| formula | symmetry | system | method | ionization potential [eV] |
|---|---|---|---|---|
| hexagonal Gd$_2$O$_3$ | - | (0001)-oriented surface, 5.8 Å film | GGA-PBEsol | 5.86 |
| Ga3AlAs4 | Cm | (010) surface, 5.9 Å film | GGA-PBE | 5.28 |